First-principles data

When the (10-10) surface of CaCuBi (P63mc) (8.0 Å film) is calculated with r2SCAN, the surface energy per unit area is 0.84 J/m2.

When a substitutional chlorine impurity at the oxygen site (3-fold site) in rhombohedral ordered In0.5Ga0.5MnO3 (R3) (1 in every 24 substituted) is calculated with r2SCAN, the energy of substitution is 2.96 eV.

We ran r²SCAN+SOC on P substituting for O in magnetite (Fe3O4) (Fd-3m) (12.5% P) and found that its near-Fermi-level density of states (DOS, window half-width ≈ 0.4 eV) is 0.504 states/eV per atom, its maximum local spin moment is 3.948 μB and its largest magnitude of the atomic orbital moment μ_L is 0.060 μB.

When ZrSnS2Se2 (C2/m) is calculated with r²SCAN-L (remark: doubtful: it includes the strain energy of another functional's geometry), the formation enthalpy is -0.99 eV/atom.

When a two-dimensional crystal of rhombohedral HgSe2Sn (R3m) (3 monolayers) is calculated with LDA (remark: doubtful), the electron work function is 4.61 eV.

When a two-dimensional crystal of trigonal GeI2La2 (P-3m1) (3 monolayers) is calculated with rVV10, the electron effective mass m* is 0.25 mₑ.

We ran MACE-MPA-0 (machine-learned potential) on tetragonal GaIn8 (I4/mmm) (remark: doubtful: it relaxed to a cell whose proportions differ from the given one's by over 8%) and found that its elastic stiffness constant C44 is 6.62 GPa, its highest Γ-point phonon frequency of the simulation cell is 91.78 1/cm, its Poisson's ratio from the Hill-averaged bulk and shear moduli is 0.437, its longitudinal sound speed in the polycrystalline material is 2.375 km s⁻¹, its transverse elastic wave velocity in the polycrystal is 0.793 km s⁻¹ and its Debye temperature Θ_D from the average sound velocity is 90.40 K.

We ran LDA on orthorhombic Al3Pd (Pnma) and found that its near-Fermi-level density of states (DOS, window half-width ≈ 0.4 eV) is 0.257 states/eV per atom.